Computed values

Task: estimate the HSE06-D3(BJ)//r2SCAN+rVV10 result for the reaction H2O(g) + H* → OH* + H2(g) (exchange with a surface group; the molecule's H atom bonds to the surface group's H atom, and the rest of the molecule stays on the surface) at a surface Al atom on otherwise pristine AlN(11-20) surface (1.07 nm² cell) (remark: its k-points omit Γ, so the gap may be too wide; the saddle may be that of another motion).
Answer: calculated electronic gap of the thin slab model with its surface states in the TS structure 3.67 eV

Task: estimate the harmonic transition-state theory on RPBE//rev-vdW-DF2 result for the reaction Si3H8* → SiH3SiH2SiH2* + H* on Ni/Si-terminated NiSi(111) precovered with 0.6 iPr-dad per nm² (1.54 nm² cell, iPr-dad: 1,4-diisopropyl-1,4-diazabutadiene) (remark: getting through the layer probably has a higher barrier; no saddle, as the path falls straight to the products).
Answer: common logarithm of the rate constant of the back reaction in s⁻¹ per site, at 300 °C and unit coverages 3.5 and log10 of the reactive sticking probability at 300 °C, assuming no blocking by the layer -9.0

Q: What does RPBE ΔSCF on r2SCAN+rVV10 geometries give for a C atom (in C6H18HfN3; bonded to 3 H and N; C-N 1.45 Å; one of 5 alike) of the adsorbed product of the step Hf(NMe2)4 → Hf(NMe2)3* + NMe2* on clean Ru(0001) (coverage 0.99 per nm²) (remark: not checked against measurements; the product may have lower forms; the hole is probably overscreened in this small cell; a charge-transfer final state, so the main line may lie higher)?
A: The core-level C 1s binding-energy shift (relative to C bonded to 3 H and N in gaseous Hf(NMe2)4, a mean over 8 such atoms, after adding the adsorbate-free surface's work function) is 0.36 eV.

Task: estimate the r2SCAN molecular dynamics result for one impact of a neutral 15 eV Ar atom on clean TiN(100) surface (incident along the normal, aimed at a point 0.1 Å from the highest atom, which is N, on a line that passes 0.10 Å from N at the top and 0.10 Å from Ti 2.2 Å below the top, slab at 0 K, depths below the host's highest atom, negative above it) (remark: one trajectory, not a mean).
Answer: projectile depth position (t = 67.3 fs) -1.68 angstrom, projectile depth position (t = 81.2 fs) -2.31 angstrom, projectile depth position (t = 93.8 fs) -2.89 angstrom, projectile depth position (t = 107.2 fs) -3.52 angstrom and projectile depth position (t = 120.3 fs) -4.14 angstrom

Task: estimate the r2SCAN+rVV10 result for single Bi atom on free-standing monolayer 1H-MoTe2 with one Te of the top layer substituted by O (remark: not checked against measurements; assumes that the spin changes freely).
Answer: penetration barrier from above, relative to the landing site 3.22 eV and energy barrier for penetration through the sheet from below, measured from the landing site 3.00 eV

Q: What does PBE0-D3(BJ)/SMD//B3LYP-D4 give for the aqueous cleavage of the W-O bond of WO2(OH)-OWO2OH (a cluster model of WO3) by acid hydrolysis with H3O⁺ (2 further explicit waters, etchant at 1 mol/L, hydrolysis) (remark: this method missed its lab check; in ωB97M-V/SMD it lies below a neighboring minimum, so is no barrier from that side; includes the metal's uptake of water; the metal may hold too few waters; forms with a further bridge, which can be much lower, were left out)?
A: The Gibbs free energy of activation for W–O bond cleavage at 25 °C relative to the separated reactants is 31.6 kJ/mol.

Q: What does r2SCAN with HSE06 band edges give for the Na_i defect in distorted-rutile NbO2 (I41/a, tetragonal) (remark: a lower state may be missing; a further charge may be stable)?
A: The highest stable charge state is 1 e and the lower end of the stable charge-state range is 0.00 e.

Task: estimate the one-shot HSE06 on r2SCAN+rVV10 orbitals and geometries result for an M-phase (P21/c) HfO2 (-101) film with 8 layers of metal ions and vacuum on both sides (with 3 HCl taken up on each face per 35 Å² cell) (remark: not checked against measurements; some molecules are loosely bound and turn easily; sensitive to the arrangement of H).
Answer: Δ(E_vac − E_VBM) relative to the bare film (bulk VBM, mean of the two faces) 1.75 eV

Q: What does r2SCAN on r2SCAN+rVV10 geometries give for Re-doped 2H-MoS2 (P63/mmc) with 2% of Mo sites substituted (3.7×10²⁰ cm⁻³) (bulk layered crystal, periodic array of neutral dopants, at the undoped r2SCAN+rVV10 lattice, no spin-orbit coupling) (remark: the same calculation in HSE06 missed its lab check)?
A: The calculated doped-minus-undoped band gap difference using the host-like band edges is -0.013 eV.

Task: estimate the PBEsol result for Al3Sc (L12, Cu3Au structure type), Σ5 (310)[001] symmetric tilt GB, Co on Al site (one solute atom per 1.06 nm²) (remark: not checked against measurements).
Answer: segregation energy at the most stable site, relative to a substitutional site in bulk Al3Sc (negative = favorable segregation) -1.43 eV

Q: What does PBEsol on HSE06 geometries give for the Hg_Si defect in low quartz (SiO2) (charge +1, spin 3/2, about C1 symmetry, nucleus: Hg with 2 O at 1.93 to 1.98 Å, part of the defect, 2.49 Å from the atom with the most spin) (remark: a lower, rearranged state exists; the ground state is unsure)?
A: The spin density integrated over the atom's Voronoi cell is 0.153 electrons.

Q: What does optB88-vdW//rev-vdW-DF2 give for cleavage of hydrogen from surface-bound CH3CCHC(CH2)O, with CH2CCHC(CH2)O and H both staying adsorbed, on NiAl(100) terminated by aluminum (remark: the same calculation in rev-vdW-DF2 missed its lab check)?
A: The Ea from the adsorbed reactant is 0.70 eV.

Q: What does harmonic transition-state theory on RPBE//rev-vdW-DF2 give for CF2O* dissociation to CF2* + O* at the (111) surface of platinum?
A: The common logarithm of the rate constant of the back reaction in s⁻¹ per site, at 300 °C and unit coverages is 5.8 and the base-10 logarithm of the reactive sticking coefficient at 300 °C is -22.2.

Q: What does RPBE ΔSCF on r2SCAN+rVV10 geometries give for a surface Rh atom (bonded to 9 Rh, and to O of the adsorbate; 0.1 Å above the adsorbate-free surface's top heavy atom; one of 2 alike) beside reacted Cr(CO)6 (split into C4CrO4 (on Rh) and 2 × CO (on Rh)) on clean Rh(111) (coverage 1.01 per nm²) (remark: its lab check passed, but had no case like this; other products may be lower)?
A: The Rh 3d5/2 BE (vs. EF, one-point calibration to experiment) is 306.91 eV and the Rh 3d5/2 core-level shift with respect to the substrate line is -0.31 eV.

Q: What does DD-PBE0 on HSE06 geometries give for the (Y_Zr + Y_Zr) complex in m-ZrO2 (charge -1, spin 1/2, about C1 symmetry, nucleus: Y with 7 O at 2.18 to 2.34 Å, part of the defect, 2.34 Å from the atom with the most spin) (remark: this charge is never the stable one; the isotropic part lacks core polarization)?
A: The ⁸⁹Y isotropic hyperfine coupling constant is 4.19 MHz and the anisotropic ⁸⁹Y hyperfine parameter b (A∥ = a + 2b) is 0.12 MHz.

Q: What does r2SCAN give for an O atom (bonded to 2 In and 1 Ga; 3.46 Å from the defect) at an O vacancy holding one H (charge -1; as H on metal; the missing O was bonded to 1 In and 2 Ga; nearest metals Ga at 1.7 Å, Ga at 1.9 Å, In at 2.2 Å, In at 3.2 Å and Ga at 3.5 Å) in amorphous In-Ga-O with In:Ga = 1:2 (remark: such values missed their lab check; a learned potential made the glass; the structure isn't a minimum in HSE06; metals trap two of the electrons, and in HSE06 such forms are almost never as stable as charge +1)?
A: The NQCC C_Q for ¹⁷O is 5.20 MHz and the asymmetry ηQ of the quadrupole coupling tensor is 0.61.

Task: estimate the transition-state theory on r2SCAN+rVV10 result for the etch step (*N)SiF3 + HF(g) + H2O(g) → *NH + H2O(g) + SiF4(g) (HF breaking the last Si-N back bond, with H2O as the proton's relay; once the site has reacted with 2 HF) on (0001) face of beta-Si3N4 bearing 6.0 fluorine atoms and 6.0 NH groups per square nanometer (1.50 nm² cell) (remark: this method missed its lab check on barriers).
Answer: log₁₀ of the surface reaction rate constant k (s⁻¹) from the adsorbed state at 25 °C -8.7, log₁₀ of the surface reaction rate constant k (s⁻¹) from the adsorbed state at 250 °C -0.5 and log₁₀ of the surface reaction rate constant k (s⁻¹) from the adsorbed state at 600 °C 3.7

Q: What does RPBE on r2SCAN geometries give for La substituting for Ti in amorphous Ti47N33O20 (mean over sites) (remark: not checked against measurements; a learned potential made the glass)?
A: The substitutional defect formation energy (bulk La and bulk Ti reservoirs) is 2.03 eV.

Task: estimate the r2SCAN result for near-interfacial oxygen vacancy in the Al2SiO5/GaN(0001) system (5.0 Å into the amorphous Al2SiO5 from interface 1, the Ga face, (0001), of GaN against Al2SiO5, at a site bonded to 2 Al + 1 Si, Fermi level at the VBM of GaN, against O2 molecules) (remark: one site in one model; not converged with the cell's size; a lower structure may be missing; not checked against measurements).
Answer: ΔHf (q = +2) 1.65 eV

Task: estimate the DD-PBE0 on HSE06 geometries result for Al on Ga's site next to Li on Ga's site in β-Ga2O3 (C2/m) (charge 0, spin 1, on the Ga site with 4 O at a mean 1.84 Å and the Ga site with 6 O at a mean 2.00 Å, about C1 symmetry, nucleus: O with 3 Ga at 1.85 to 1.99 Å, 3.94 Å from the atom with the most spin).
Answer: isotropic ¹⁷O hyperfine constant A_iso -15.5 MHz, ¹⁷O dipolar hyperfine coupling T (A∥ = a_iso + 2T) -10.6 MHz, ¹⁷O quadrupole coupling constant 3.70 MHz and spin density integrated over the atom's Voronoi cell 0.119 electrons

Task: estimate the r2SCAN+rVV10 result for a surface Si atom (bonded to H, O and 2 Si; 1.4 Å below the adsorbate-free surface's top heavy atom; one of 2 alike) beside reacted GeCl4 (split into Cl3Ge (on Si) and Cl (on Si)) on Si(100)-(2×1) slab with one OH at the same end of every dimer in a row and one H at the opposite end (coverage 0.85 per nm²) (remark: the surface is metastable, as it has a lower form; includes a rearrangement of the slab; other products may be lower).
Answer: Si-H bond distance 1.49 angstrom, Si-O bond distance 1.65 angstrom, shortest Si–Si bond length 2.35 angstrom and longest Si–Si bond length 2.36 angstrom

Q: What does DD-r2SCAN give for the (V_O + N_O) complex in cubic Sc2O3 (in its lowest form at each charge) (remark: not checked against measurements)?
A: The minimum principal component of the elastic dipole tensor, charge state -1, Fermi level at the valence band maximum (positive for expansion) is 3.1 eV, the intermediate principal value of the elastic dipole tensor (positive = expansive) for charge state -1, Fermi level at the VBM is 3.5 eV and the maximum principal elastic dipole, charge -1, EF − E_VBM = 0 (positive for expansion) is 5.2 eV.

Q: What does r2SCAN give for an In atom (bonded to 6 O at 2.10 to 2.33 Å) in amorphous In-Ga-O with In:Ga = 2:1 (defect-free, quenched sample 6) (remark: such values missed their lab check, which had only other elements; a learned potential made the glass)?
A: The QCC C_Q for In-115 is 143 MHz and the asymmetry ηQ of the quadrupole coupling tensor is 0.81.

Task: estimate the r2SCAN+rVV10 result for a single Pb adatom on Fe(100) (remark: this method missed its lab check on metal adatoms).
Answer: atomic adsorption energy with respect to the isolated atom (negative means binding) -3.951 eV

Task: estimate the rev-vdW-DF2 result for adsorbed SiH3F on the silicon-terminated (210) surface of HfSi (indexed with b < c < a) (remark: this method missed its lab check).
Answer: adsorption energy E_ads (negative = bound) -1.41 eV and formation energy relative to HF(g), SiH4(g) and H2(g) -2.51 eV

Q: What does r2SCAN give for interstitial He at the Si core of the vacancy-type Frank partial dislocation in hexagonal SiC (P63mc, hexagonal) (4H polytype, Burgers vector 1/4[0001], line along ⟨11-20⟩, fault plane (0001), lowest core structure found, one defect per 12.3 Å of line)?
A: The shortest interatomic distance from He in the bulk crystal (charge state 0) is 2.01 angstrom, the Lowdin charge of He, bulk defect in charge state 0 is 0.11 e and the bulk defect relaxation volume (q = 0) is 3.5 Å³.

Q: What does DD-PBE0 on HSE06 geometries give for Pt on In's site in zinc-blende InP (F-43m) (charge +1, spin 1, about Cs symmetry, nucleus: P with 1 Pt at 2.35 Å and 3 In at 2.59 to 2.63 Å, 2.35 Å from the atom with the most spin, mean of 2 alike) (remark: the ground state is unsure; the isotropic part lacks core polarization)?
A: The ³¹P Fermi contact hyperfine constant is 72.4 MHz and the b(³¹P) (A∥ = a + 2b) is 23.7 MHz.

Q: What does r2SCAN give for chlorine trapped by the aluminum vacancy in tetragonal TiAl (P4/mmm, tetragonal) (Cl next to 4 Ti and 4 Al) (remark: run without spin, though r2SCAN would give the crystal moments)?
A: The minimum Cl-Ti distance is 2.44 angstrom, the minimum Cl-Al distance is 3.01 angstrom and the distance from Cl to the nearest ideal Al lattice site (vacant) is 0.78 angstrom.

Q: What does LAK on r2SCAN geometries give for Tl-substituted diamond (Fd-3m, Tl/(Tl+C) = 1.56%, Tl content 2.8×10²¹ cm⁻³) (periodic array of neutral dopants, at the undoped r2SCAN lattice, no spin-orbit coupling) (remark: not checked against measurements)?
A: The energy shift upon doping of the lowest majority-spin level of the split conduction band minimum is -0.001 eV, the spectral weight of the lowest majority-spin level of the split conduction band minimum is 56 %, the energy change from undoped to doped crystal for the second-lowest majority-spin sublevel of the conduction band minimum is 0.050 eV and the majority-spin spectral weight of the second-lowest level of the split bottom of the conduction band is 30 %.

Task: estimate the r2SCAN result for the Bi_Ti defect in orthorhombic TiSi2 (Cmcm, orthorhombic) (rich limits set by the pure elements or spontaneous vacancies, ignoring other compounds) (remark: not checked against measurements).
Answer: Bi impurity formation energy in the Ti-rich limit, referenced to bulk Bi 7.36 eV and Bi impurity formation energy in the Si-rich limit, referenced to bulk Bi 5.95 eV

Task: estimate the PBEsol ΔSCF on r2SCAN+rVV10 geometries result for a surface Ir atom (bonded to H and 9 Ir, and to Si of the adsorbate; 0.1 Å above the adsorbate-free surface's top heavy atom; one of 2 alike) beside reacted SiH2(NMe2)2 (split into C4H12N2Si (on Ir) and 2 × H (on Ir)) on clean Ir(111) (coverage 0.98 per nm²) (remark: its lab check passed, but had no case like this; other products may be lower).
Answer: Ir 4f7/2 BE (vs. EF, one-point calibration to experiment) 60.49 eV and Ir 4f7/2 core-level shift with respect to the substrate line -0.32 eV

Task: estimate the harmonic transition-state theory on rev-vdW-DF2 result for the reaction H2* → 2 H* on Si-terminated TaSi2(10-12) precovered with 15.7 H per nm² (1.53 nm² cell) (remark: this method missed its lab check on clean surfaces' barriers; the surface itself rearranges; the layer rearranges into a lower form than its reference; the layer has a lower arrangement that the search missed; counts from the reactant's rearranged layer; the search may have missed a lower arrangement of the layer; DFT didn't follow the whole path).
Answer: log10(kf/s⁻¹) at 200 °C -1.6, log10(kf/s⁻¹) at 300 °C 0.4 and log10(kf/s⁻¹) at 400 °C 1.7